crystal  symmetry  case  method  electron work function [eV]
tetragonal Sr6MgAg  I4/mmm  (100)-oriented surface, 14.3 Å thick film  BLYP  0.99
monoclinic BaAu4As2  C2/m  (100)-oriented surface, 8.0 Å thick film  r2SCAN  4.49
cubic VW  Fd-3m  (110)-oriented surface, 8.7 Å thick film  AM05  4.38
Pt3Ag7  -  (110)-oriented film, ≈9-Å-thick layer, film plane {111} in the underlying cubic frame  r2SCAN  4.84
tetragonal Co2PtNi  I4/mmm  (100)-oriented surface, 3.6 Å thick film  r2SCAN  4.86
tetragonal RuIr5  P4/mmm  (110)-oriented surface, 5.7 Å thick film  PBEsol  5.38
tetragonal Ru4RhAl5  P4/m  (110)-oriented surface, 9.4 Å thick film  PBEsol  4.28
Mg2Ir3Zn6  C2/m  (100) surface, 8.6 Å film  r²SCAN+SOC  4.02